Simulation summary

- CdHgSeTe (Pmm2, No. 25), -3% biaxial strain in the (001) plane, other dimensions held: revPBE+D3(BJ) energy relative to the unstrained cell 18.48 meV/atom, mean in-plane stress, positive in tension -3.345 GPa
- Sc6InN7 (R-3m), -3% uniaxial strain along [11-20], other dimensions held: DFT (PBEsol) (remark: doubtful) energy relative to the unstrained cell 14.72 meV/atom
- SnPbHf2O6 (Amm2), +2% biaxial strain in the (010) plane, other dimensions held: SevenNet-0 (machine-learned potential) energy relative to the unstrained cell 9.991 meV/atom, mean in-plane stress, positive in tension 5.198 GPa
- CoFe2MnNi8 (Pmm2, No. 25), +2.4% uniaxial strain along [010], other dimensions held: PET-OMat-S (machine-learned potential) energy relative to the unstrained cell 5.017 meV/atom, uniaxial stress, positive in tension 5.952 GPa
- ordered Mg0.8Zn0.2O (I4/m, No. 87), +1% biaxial strain in the (001) plane: rigid-ion Morse (force field) energy relative to the unstrained cell 1.846 meV/atom, mean in-plane stress, positive in tension 3.059 GPa
- zinc-blende cadmium(II) selenide, -1% biaxial strain in the (001) plane: bond-order (force field) energy relative to the unstrained cell 1.201 meV/atom, mean in-plane stress, positive in tension -0.693 GPa
- titanium(IV) oxide-II (Pbcn, No. 60), -1.5% biaxial strain in the (100) plane: Buckingham (force field) energy relative to the unstrained cell 3.763 meV/atom, mean in-plane stress, positive in tension -4.093 GPa
- HfV2TiSi8 (Cm), +1% biaxial strain in the (001) plane, other dimensions held: MACE-MPA-0 (machine-learned potential) energy relative to the unstrained cell 2.467 meV/atom, mean in-plane stress, positive in tension 2.714 GPa
- pyrochlore yttrium hafnate (Fd-3m, No. 227), -1% uniaxial strain along [110]: DFT (PBE) energy relative to the unstrained cell 1.063 meV/atom, uniaxial stress, positive in tension -2.428 GPa
- ilmenite-type NaNbO3 (R-3), +2% uniaxial strain along [11-20], other dimensions held: DFT (PBE) energy relative to the unstrained cell 3.090 meV/atom, uniaxial stress, positive in tension 3.684 GPa
- monoclinic aluminum orthoniobate (C2/m, No. 12), +1.5% biaxial strain in the (100) plane: DFT (PBE) energy relative to the unstrained cell 4.885 meV/atom, mean in-plane stress, positive in tension 4.374 GPa
- TiW (P21/m, No. 11), +1.5% biaxial strain in the (001) plane: EAM (force field) energy relative to the unstrained cell 7.772 meV/atom, mean in-plane stress, positive in tension 4.804 GPa
- AuIn2Sn2 (C2/c, No. 15), +1.2% uniaxial strain along [001]: DFT (r2SCAN) (remark: doubtful) energy relative to the unstrained cell 0.258 meV/atom
- GeSiW (Cmmm, No. 65), -2.4% biaxial strain in the (001) plane: SevenNet-l3i5 (machine-learned potential) energy relative to the unstrained cell 25.88 meV/atom, mean in-plane stress, positive in tension -12.69 GPa
- Cd3HgS2Se2 (Pmm2, No. 25), -1.5% biaxial strain in the (100) plane: Stillinger-Weber (force field) energy relative to the unstrained cell 4.266 meV/atom, mean in-plane stress, positive in tension -1.768 GPa
- ordered Sb2Se1.5Te1.5 (P-1, No. 2), -1% biaxial strain in the (001) plane: r2SCAN+D3(BJ) energy relative to the unstrained cell 1.657 meV/atom, mean in-plane stress, positive in tension -0.868 GPa
- CuAu-ordered GaP0.5As0.5, +0.5% biaxial strain in the (001) plane: DFT (PBE) energy relative to the unstrained cell 0.333 meV/atom, mean in-plane stress, positive in tension 0.588 GPa
- luzonite-type In0.25Ga0.75As, +2.4% biaxial strain in the (001) plane: HSE06+D3(BJ)-ATM (remark: doubtful: it includes the strain energy of another functional's geometry) energy relative to the unstrained cell 15.71 meV/atom
- TiW3 (C2/m), -1% uniaxial strain along [010]: EAM (force field) energy relative to the unstrained cell 1.683 meV/atom, uniaxial stress, positive in tension -3.313 GPa
- ordered Zn0.5Cd0.5Te (P3m1, No. 156), -0.75% uniaxial strain along [11-20]: PET-OMat-S (machine-learned potential) energy relative to the unstrained cell 0.248 meV/atom, uniaxial stress, positive in tension -0.322 GPa
- ordered PbS0.25Se0.75 (P4/mmm, No. 123), -3% uniaxial strain along [001]: DFT (PBE) (remark: doubtful) energy relative to the unstrained cell 11.32 meV/atom
- Ge2As2Te5 (P-3m1), -3% biaxial strain in the (0001) plane, other dimensions held: rev-vdW-DF2 energy relative to the unstrained cell 20.07 meV/atom, mean in-plane stress, positive in tension -4.002 GPa
- InAlN2 (R-3m), +1% biaxial strain in the (0001) plane: WC energy relative to the unstrained cell 3.006 meV/atom, mean in-plane stress, positive in tension 4.824 GPa
- AgCu2Pd (P4/mmm, No. 123), +1.5% biaxial strain in the (001) plane, other dimensions held: EAM (force field) energy relative to the unstrained cell 5.290 meV/atom, mean in-plane stress, positive in tension 3.869 GPa
- 4H-SiC (P63mc), +1% uniaxial strain along [0001]: PBE+D3(BJ) energy relative to the unstrained cell 1.691 meV/atom, uniaxial stress, positive in tension 5.341 GPa
- TaMo2N3 (P-3m1), +0.75% biaxial strain in the (10-10) plane: PET-OMat-S (machine-learned potential) energy relative to the unstrained cell 2.541 meV/atom, mean in-plane stress, positive in tension 5.153 GPa
- ZnHgSTe (Pmm2), +3% shear strain between [100] and [001]: DFT (PBEsol) energy relative to the unstrained cell 1.973 meV/atom, shear stress 0.806 GPa
- BaHg2Se7Si2 (Pc, No. 7), +3% biaxial strain in the (001) plane, other dimensions held: DFT (PBEsol) energy relative to the unstrained cell 4.949 meV/atom, mean in-plane stress, positive in tension 0.961 GPa
- FePt (R-3m, No. 166), +3% shear strain between [0001] and [1-100]: MEAM (force field) energy relative to the unstrained cell 2.238 meV/atom, shear stress 1.733 GPa
- Sr2HfSnO6 (I4/m), -1% biaxial strain in the (001) plane: MACE-MPA-0 (machine-learned potential) energy relative to the unstrained cell 2.430 meV/atom, mean in-plane stress, positive in tension -2.859 GPa
- PbSSeSn (R3m, No. 160), +1.6% biaxial strain in the (0001) plane: DFT-LDA energy relative to the unstrained cell 3.401 meV/atom, mean in-plane stress, positive in tension 1.302 GPa
- yttrium monoaluminate (R-3c, No. 167), +1% uniaxial strain along [0001]: DFT (PBEsol) energy relative to the unstrained cell 0.955 meV/atom, uniaxial stress, positive in tension 3.303 GPa